{"compound": "ZrNbCSn", "space_group": "P-3m1", "method": "DFT-HSE06", "cell volume per atom [Å³ per atom]": 17}
{"compound": "Ca2ZrTiO6", "space_group": "C2/m", "method": "rigid-ion Morse (force field)", "bulk modulus [GPa]": 184}